Simulation summary

* tetragonal CsKAl2Si2 (001) [No. 99]: r2SCAN γ_surf 0.05 J m⁻²
* tetragonal Ti4CuAu3 (001) [No. 99]: PBEsol γ_surf 1.62 J m⁻²
* orthorhombic TlFeO3 (140) [No. 62]: r²SCAN+U γ_surf 1.10 J m⁻²
* Zr19N20 [I4/m], (120) surface: r2SCAN γ_surf 1.56 J m⁻²
* cubic Sc3MgAs4 (100) [No. 221]: r2SCAN γ_surf 0.66 J m⁻²
* monoclinic LuSiO2N (11-1) [No. 15]: r2SCAN γ_surf 1.43 J m⁻²
* orthorhombic Tb3Pd3Ga8 (132) [No. 63]: r2SCAN γ_surf 1.20 J m⁻²
* monoclinic AlAsSe3 (001) [No. 12]: r²SCAN+D4 γ_surf 0.09 J m⁻²
* tetragonal RbPb26Se26F (111) [No. 107]: r2SCAN (remark: perhaps lowered by a distortion) γ_surf 0.29 J m⁻²
* tetragonal Fe2Co (116) [No. 139]: r2SCAN γ_surf 2.88 J m⁻²
* hexagonal Ga2S3 (10-10), alternate slab termination: r2SCAN γ_surf 0.50 J m⁻²
* CsSnCl3 [Pnma], (100) surface: r²SCAN+rVV10 γ_surf 0.14 J m⁻²